Calculated properties

TaMoS3Te in P3m1 by PBE+D3(BJ) -> lattice constant a 3.313 Å, lattice constant c 12.33 Å, density 7.097 g/cm³, mean distance to the nearest neighbour 2.488 Å
TiNi15Al4 in P4/mmm, +1.5% biaxial strain in the (110) plane by PBEsol -> lattice constant a 3.540 Å, lattice constant c 17.82 Å, density 7.704 g/cm³, mean distance to the nearest neighbour 2.472 Å, shortest distance from Al to its first shell of neighbours 2.472 Å, longest distance from Al to its first shell of neighbours 2.535 Å
Lu2GdFe7Si2 in P6_3/mmc by PBE+U -> lattice constant a 5.130 Å, lattice constant c 15.66 Å
ordered Cd0.75Zn0.25Se in Cm, biaxially strained by -2% in the (010) plane by PBEsol -> lattice constant a 15.33 Å, lattice constant b 4.313 Å, lattice constant c 7.173 Å, density 5.684 g/cm³, mean distance to the nearest neighbour 2.525 Å, shortest distance from Cd to its first shell of neighbours 2.586 Å